First-principles data

Formula  Case  Theory  Remark  Result
an isolated pair of neutral Na and V atoms  lowest electronic state found, relative to the separate atoms  scalar-relativistic CCSD(T)  not checked against measurements; less sure, as one determinant describes the pair poorly  interaction energy (1.8 Å apart) 2.337 eV; interaction energy (2 Å apart) 0.939 eV; interaction energy (2.2 Å apart) 0.114 eV; interaction energy (2.4 Å apart) -0.335 eV; interaction energy (2.6 Å apart) -0.551 eV
dissociation step *CH3NCH2 → *CH3N + *CH2 on the (111) facet of NiSi terminated by both Ni and Si  -  rev-vdW-DF2  -  C-N distance in the transition state (breaking bond) 2.42 Å; magnitude of the transition state's imaginary frequency (rigid slab) 262 cm-1; net Bader charge on the adsorbate in the transition state -1.97 e; zero-point correction to the forward barrier -0.13 eV
amorphous In-Ga-Zn oxide (In:Ga:Zn = 10:1:1)  O atom (neighbours In at 2.05 Å (which has 5 O), In at 2.17 Å (5 O), In at 2.18 Å (6 O), In at 2.26 Å (6 O); 3.9 Å from the defect) at interstitial H (charge -1; as H on metal; nearest metals In at 1.8 Å, In at 1.9 Å, Ga at 3.1 Å, Ga at 3.3 Å and In at 3.3 Å)  HSE06 ΔSCF on r²SCAN geometries  not checked against measurements; a learned potential made the glass; usually not the lowest form at this charge; includes a lasting rearrangement of the glass; without the cell's charged background, about 0.2 eV higher per unit of positive charge  core-level O 1s binding-energy shift (relative to its element's mean in the defect-free film) 0.18 eV
one Ir atom on free-standing pristine graphene, at 6% biaxial tension  where it lands  r²SCAN+rVV10  -  Bader charge of Ir 0.17 e; Hirshfeld moment of Ir 1.02 μB; net spin moment 1 μB; shortest Ir-C distance 2.04 Å
wurtzite GaN alloyed with La at 25% of the cation sites  zero stress, one Ga36La12N48 special quasirandom structure (SQS), single-domain  GGA-PBEsol  not checked against measurements  elastic constant C11 209 GPa; elastic constant C12 106 GPa; elastic constant C13 97 GPa; elastic constant C33 231 GPa; elastic constant C44 50 GPa
a 3-atom Ni cluster on bare TiN(100)  lowest flat-lying form  r²SCAN+rVV10  -  shortest Ni-Ni distance within the cluster 2.31 Å; shortest distance to a surface N atom 1.80 Å; net Bader charge on the cluster -0.42 e; net Hirshfeld spin moment on the cluster 0.0 μB; adhesion energy against the free cluster frozen in this shape (positive if bound) 6.22 eV
Al/W co-doped tetragonal Hf0.5Zr0.5O2 (P42/nmc) with 6.25% Al and 3.12% W on the cation sites  fully relaxed Zr15Hf14Al2WO64 supercell, one special quasi-random structure  r²SCAN+rVV10  the tetragonal cell is distorted, and is tetragonal only on average; the cell is held, and may deform if free  effective polar phonon frequency 207 cm-1
single gas-phase pair of neutral Tl and Bi atoms  pair energy minus the sum of the isolated-atom energies, lowest state found  scalar-relativistic Hartree-Fock  not checked against measurements  interaction energy (0.45 Å apart) 8612.9 eV; interaction energy (0.5 Å apart) 6052.6 eV; interaction energy (0.6 Å apart) 3261.3 eV; interaction energy (0.7 Å apart) 1889.1 eV; interaction energy (0.8 Å apart) 1136.3 eV; interaction energy (0.9 Å apart) 706.9 eV